Computed values

Compound, Symmetry, Method, Remark, Mixing energy relative to Nb2SiSTe and Nb2SiSSe in the P3m1 structure [meV/atom]
Nb6Si3S3Te2Se, "P31m, trigonal", r²SCAN, doubtful: it includes the strain energy of another functional's geometry, -0.491